## clean C54-TiSi$_{2}$(001) slab, W atom (bonded to 5 Cl, and to 2 Si and 2 Ti of the surface) of intact adsorbed WCl5, surface concentration Γ = 0.64 nm⁻²
RPBE ΔSCF on r²SCAN+rVV10 geometries results
remark: not checked against measurements; the thin slab distorts; the surface is metastable, as it has a lower form; at best metastable, as a reacted form is lower; about the mean of a spin-split line; less sure for a transition metal in a compound
XPS chemical shift of W 4f7/2 vs. W bonded to 6 F in WF$_{6}$(g) (adsorbate-free surface work function added): -9.80 eV